Calculated properties

mBEEF gives the Sc-Ru-Ga-Sn compound Sc4Ru2GaSn (R-3m) a N(E) within ~0.4 eV of E_F of 0.492 states/eV per atom.

PBEsol+DMFT predicts that the Ti-Ga compound Ti3Ga2 (C2/m) has a largest screened d-shell local moment in the paramagnetic phase of 0.286 μ_B, a largest instantaneous d-electron local moment of 1.663 μ_B and a mass enhancement m*/m of 1.276.

r2SCAN+SOC predicts that the (111) surface of Cu-Sn compound Cu3Sn (Pm-3m) (8.8 Å thick) has a work function of 4.67 eV.

GGA-PBEsol predicts that a (001)-oriented film of Zr-Ag-Al compound ZrAgAl (~11 Å thick, indexed on the ordered crystal's axes, outermost Ag replaced by Hg) has a mean NN distance of 2.712 angstrom, a separation of the outermost nuclei along the surface normal of 9.055 angstrom and a minimum distance d_min from a substitution site to any atom in the rest of the slab of 2.757 angstrom.